Task: estimate the r²SCAN+D3(BJ)+SOC result for AgAu2Ga2Sc [P-3m1] (on the lattice of YAu2AgGa2).
Answer: density of states within about 0.2 eV of the Fermi level 0.447 states/eV per atom

Task: estimate the SOGGA11 result for Ge3Si [Pmma] (remark: without LO-TO splitting).
Answer: highest zone-center phonon 389 cm⁻¹

Q: What does LDA give for CaGa3 [Pm-3m] (remark: without LO-TO splitting)?
A: The highest zone-center phonon is 243 cm⁻¹.

Task: estimate the PBEsol result for AsLi2PZn2 [Cm] (-1.2% uniaxial strain along [100]) (remark: without LO-TO splitting).
Answer: highest zone-center phonon 339 cm⁻¹